{"compound": "HS–Si–Si(NH)–CH3 dimer structure (applied strain: +1.5%)", "method": "VASP (PBE, half hole)", "Si 2p XPS shift of the right-hand atom [eV]": 0.31}
{"compound": "Br–Si(O)–O–Si–H dimers at +1% strain", "method": "r²SCAN ΔSCF with a full core hole", "Si 2p XPS shift of the right-hand atom [eV]": 1.11}
{"compound": "surface of F-terminated Si(O)–CH2–Si dimers", "method": "VASP (PBE, initial state)", "Si 2p XPS shift of the right-hand atom [eV]": 0.59}
{"compound": "dimerized surface with F–Si(O)–Si–Br units", "method": "VASP (PBE, initial state)", "Si 2p XPS shift of the right-hand atom [eV]": 0.43}